## SbTe [P-3m1], Mn substituting for Sb (site 1 of 3), 1 in 18
vdW-DF2 results
remark: doubtful: the moment doesn't fit the electron count, so bands are partly filled on this k-mesh
net spin moment of the cell: 4.222 μB
largest spin moment on one atom: 3.890 μB